DFT results

[r²SCAN] scandium nickel borocarbide [#139]: lowest plasmon excitation energy = 14.83 eV, width of the energy range where the principal components of Re ε differ in sign = 0.00 eV
[r²SCAN] Rh2FeSb [I4/mmm]: lowest plasmon excitation energy = 17.21 eV, width of the energy range where the principal components of Re ε differ in sign = 0.00 eV
[r²SCAN] GaSiTa₄ [#124]: lowest plasmon excitation energy = 19.33 eV, width of the energy range where the principal components of Re ε differ in sign = 0.00 eV
[r²SCAN] Ge₆Ir₇Sc₄ [#229]: lowest plasmon excitation energy = 19.59 eV
[r²SCAN] Ga₁₆Ir₇Sc₆ [#225]: lowest plasmon excitation energy = 16.64 eV
[r²SCAN] DyP₂Pt₈ [#12]: lowest plasmon excitation energy = 19.74 eV, width of the energy range where the principal components of Re ε differ in sign = 0.00 eV
[r²SCAN] CaNi₅P₂ [#71]: lowest plasmon excitation energy = 17.82 eV
[r²SCAN] Co2MnGe [Fm-3m]: lowest plasmon excitation energy = 17.84 eV
[r²SCAN] AlMn₃ [#139]: lowest plasmon excitation energy = 16.81 eV, width of the energy range where the principal components of Re ε differ in sign = 0.00 eV
[r²SCAN] Cu₆GaSi [#187]: lowest plasmon excitation energy = 16.07 eV
[r²SCAN] MgSSc₂ [#166]: lowest plasmon excitation energy = 5.27 eV
[r²SCAN] Y3Pd2 [R-3]: lowest plasmon excitation energy = 10.99 eV